{"compound": "Cu6 Rh1", "space_group": "R-3m", "method": "MACE-MPA-0 (machine-learned potential)", "ΔHf [eV atom⁻¹]": 0.05}
{"compound": "Ag1 Mg4 Pd1 Pt2", "space_group": "R-3m", "method": "DFT-HSE06", "ΔHf [eV atom⁻¹]": -0.77}
{"compound": "Co6 Mn1", "space_group": "C2/m", "method": "DFT-r2SCAN", "remark": "doubtful: it includes the strain energy of another functional's geometry", "ΔHf [eV atom⁻¹]": 0.04}
{"compound": "Ag1 Au1 Cu1 Sn1", "space_group": "Pmmm", "method": "DFT-HSE06", "remark": "doubtful: it includes the strain energy of another functional's geometry", "ΔHf [eV atom⁻¹]": -0.01}